Computed values

PET-MAD-S 1.6 (machine-learned potential) gives ZrTi3B2 (P-1) (under biaxial strain of +1.5% in the (100) plane) an E(ε) − E(0) of 5.370 meV per atom and an avg. in-plane stress (+ = tension) of 4.003 GPa. PBEsol gives zinc metasilicate ilmenite (+1.2% [0001] uniaxial strain) an E(ε) − E(0) of 0.983 meV per atom and a uniaxial stress (tension positive) of 3.256 GPa. r2SCAN gives Ca2RuCoSn4 (Amm2) (under biaxial strain of +1.5% in the (001) plane) an E(ε) − E(0) of 5.314 meV per atom and an avg. in-plane stress (+ = tension) of 2.547 GPa. GFN1-xTB (tight binding) predicts that L12 trinickel silicide (under biaxial strain of +2% in the (110) plane) has an E(ε) − E(0) of 3.394 meV per atom and an avg. in-plane stress (+ = tension) of 1.417 GPa. PBEsol gives Ba3SrNb2O9 (P6_3/mmc) (ε_biax = +3% in the (0001) plane, all other strains zero) an E(ε) − E(0) of 18.00 meV per atom and an avg. in-plane stress (+ = tension) of 5.867 GPa. Stillinger-Weber (force field) predicts that Cd4HgZnTe6 (P3m1) (+1% [0001] uniaxial strain) has an E(ε) − E(0) of 0.575 meV per atom and a uniaxial stress (tension positive) of 0.562 GPa. PET-OMat-S+D3(BJ) (machine-learned potential) predicts that NaAlSe2 (I-42d) (+1.6% uniaxial strain along [110]) has an E(ε) − E(0) of -0.417 meV per atom and a uniaxial stress (tension positive) of -0.411 GPa. MACE-MPA-0 (machine-learned potential) gives Pt5Ag (P4/mmm) (under biaxial strain of +0.8% in the (100) plane) an E(ε) − E(0) of 1.984 meV per atom and an avg. in-plane stress (+ = tension) of 2.477 GPa.